First-principles data

With r²SCAN, we obtain for Ta2SnO6 (space group C2/m) (-0.8% biaxial strain in the (001) plane) a directionally averaged hole effective mass (harmonic mean) of 1.661 m₀, a strain energy of 1.474 meV per atom and an average in-plane normal stress (+ tensile, − compressive) of -1.825 GPa.
Calculations on C<sub>6</sub>H<sub>8</sub>Cl<sub>2</sub>N<sub>2</sub>Pt (space group P2/c, monoclinic) with GGA-PBEsol (remark: doubtful) yield a directionally averaged hole effective mass (harmonic mean) of 0.632 m₀.
Calculations on CaGeAs<sub>2</sub>O<sub>8</sub> (space group C2/m, monoclinic) with MN12-L (remark: doubtful) yield a directionally averaged hole effective mass (harmonic mean) of 2.023 m₀.
With MS-PBEl, we obtain for AgGaTe2 (space group I-42d) (+1.5% biaxial strain in the (001) plane, other dimensions held) a directionally averaged hole effective mass (harmonic mean) of 0.108 m₀.
With r²SCAN, we obtain for CaMgTi<sub>4</sub>O<sub>10</sub> (space group Amm2, orthorhombic) (+1% strain along the [001] axis, no transverse cell relaxation) a directionally averaged hole effective mass (harmonic mean) of 2.354 m₀, a strain energy of 0.539 meV per atom and a longitudinal stress in uniaxial tension (+) or compression (−) of 1.226 GPa.
Calculations on Ga<sub>2</sub>Al<sub>5</sub>P<sub>4</sub>As<sub>3</sub> (space group R3m, rhombohedral) (ε<sub>biax</sub> = +0.5% in the (10-10) plane) with GGA-PBEsol yield a directionally averaged hole effective mass (harmonic mean) of 0.237 m₀, a strain energy of 0.496 meV per atom and an average in-plane normal stress (+ tensile, − compressive) of 0.787 GPa.
With LDA, we obtain for sodium aluminum fluoride (space group I4/mmm, tetragonal) (at a pressure of 5 GPa) (remark: doubtful) a directionally averaged hole effective mass (harmonic mean) of 4.445 m₀.
Calculations on ordered Hg<sub>0.5</sub>Zn<sub>0.5</sub>O (space group R-3m, rhombohedral) ((10-10) plane strained biaxially by -2.4%, remaining dimensions unchanged) with optB88-vdW (remark: doubtful) yield a directionally averaged hole effective mass (harmonic mean) of 1.212 m₀.
Calculations on orthorhombic potassium aluminate with r²SCAN+rVV10 (remark: doubtful) yield a directionally averaged hole effective mass (harmonic mean) of 3.607 m₀.
Calculations on Pb<sub>3</sub>Nb<sub>2</sub>O<sub>8</sub> (space group R-3m, rhombohedral) with GGA-PBEsol yield a directionally averaged hole effective mass (harmonic mean) of 0.871 m₀.
With r²SCAN, we obtain for SrAg<sub>2</sub>GeS<sub>2</sub>Se<sub>2</sub> (space group P2<sub>1</sub>2<sub>1</sub>2, orthorhombic) a directionally averaged hole effective mass (harmonic mean) of 0.421 m₀ and an energy relative to the ordered C2 structure of 0.526 meV per atom.
With r²SCAN, we obtain for cadmium cyanamide (space group R-3m, rhombohedral) (remark: doubtful) a directionally averaged hole effective mass (harmonic mean) of 0.858 m₀.
Calculations on yttrium chloride (space group Pmmn, orthorhombic) with GGA-PBEsol (remark: doubtful) yield a directionally averaged hole effective mass (harmonic mean) of 1.805 m₀.
Calculations on Ba<sub>2</sub>BiSb<sub>3</sub>S<sub>8</sub> (space group Cm, monoclinic) with rSCAN yield a directionally averaged hole effective mass (harmonic mean) of 1.009 m₀.
Calculations on C<sub>6</sub>F<sub>4</sub>I<sub>2</sub> (space group P2<sub>1</sub>/c, monoclinic) ((001) plane strained biaxially by +2%, remaining dimensions unchanged) with rVV10 yield a directionally averaged hole effective mass (harmonic mean) of 1.649 m₀.
With optPBE-vdW, we obtain for Cd<sub>2</sub>Mg<sub>5</sub>S<sub>4</sub>Se<sub>3</sub> (space group R3m, rhombohedral) a directionally averaged hole effective mass (harmonic mean) of 0.487 m₀.
With r²SCAN, we obtain for ScBr<sub>2</sub>I (space group C2/m, monoclinic) ((001) plane strained biaxially by +2.4%, remaining dimensions unchanged) a directionally averaged hole effective mass (harmonic mean) of 0.941 m₀.
With GGA-PBEsol, we obtain for ordered In0.2Ga0.2Al0.6Sb (space group No. 8) (biaxial ε_∥ = +1.6%, (001) plane) a directionally averaged hole effective mass (harmonic mean) of 0.095 m₀, a strain energy of 3.735 meV per atom and an average in-plane normal stress (+ tensile, − compressive) of 1.240 GPa.
Calculations on PbBeZn<sub>2</sub>Te<sub>4</sub> (space group P3m1, trigonal) with GGA-PBEsol yield a directionally averaged hole effective mass (harmonic mean) of 0.326 m₀ and a 50th-percentile optical transition energy of 3.738 eV.
With AK13, we obtain for GaSF (space group P3m1, trigonal) (remark: doubtful) a directionally averaged hole effective mass (harmonic mean) of 2.543 m₀.
With LMBJ, we obtain for MgCdZnSnS<sub>4</sub> (space group I-4, tetragonal) a directionally averaged hole effective mass (harmonic mean) of 0.880 m₀.
With rSCAN, we obtain for PbSnS<sub>2</sub> (space group Amm2, orthorhombic) (ε<sub>biax</sub> = +0.5% in the (001) plane) a directionally averaged hole effective mass (harmonic mean) of 0.219 m₀.
With HLE17, we obtain for wolframite-type InVO4 (space group P2/c) (-1% biaxial strain in the (100) plane) a directionally averaged hole effective mass (harmonic mean) of 1.419 m₀.
Calculations on CsZnP (space group P-6m2, hexagonal) with r²SCAN (remark: doubtful) yield a directionally averaged hole effective mass (harmonic mean) of 0.259 m₀.
With r²SCAN, we obtain for a freestanding sheet of zirconium disulfide a directionally averaged hole effective mass (harmonic mean) of 0.284 m₀.
Calculations on BaScAgSe<sub>3</sub> (space group P2<sub>1</sub>/m, monoclinic) (ε<sub>biax</sub> = +0.8% in the (001) plane) with GGA-PBEsol yield a directionally averaged hole effective mass (harmonic mean) of 0.425 m₀, a strain energy of 0.704 meV per atom and an average in-plane normal stress (+ tensile, − compressive) of 0.617 GPa.
Calculations on Ga<sub>2</sub>Al<sub>3</sub>BN<sub>6</sub> (space group R3, rhombohedral) with r²SCAN yield a directionally averaged hole effective mass (harmonic mean) of 0.690 m₀.
With OFR2, we obtain for Tl<sub>2</sub>PbMo<sub>2</sub>O<sub>8</sub> (space group R-3m, rhombohedral) (remark: doubtful) a directionally averaged hole effective mass (harmonic mean) of 1.270 m₀.
Calculations on ordered Ge<sub>0.125</sub>Si<sub>0.875</sub> (space group P-4m2, tetragonal) with GGA-PBEsol yield a directionally averaged hole effective mass (harmonic mean) of 0.205 m₀.
Calculations on Cu2ZnY2S5 (space group Cm) with SG4 (remark: doubtful) yield a directionally averaged hole effective mass (harmonic mean) of 1.126 m₀.
With r²SCAN+D4, we obtain for kyanite (Al<sub>2</sub>SiO<sub>5</sub>) (-0.8% uniaxial deformation along [100]) a directionally averaged hole effective mass (harmonic mean) of 2.445 m₀.
With r²SCAN, we obtain for SrSnHf<sub>2</sub>O<sub>6</sub> (space group P4/mmm, tetragonal) (remark: doubtful) a directionally averaged hole effective mass (harmonic mean) of 1.536 m₀.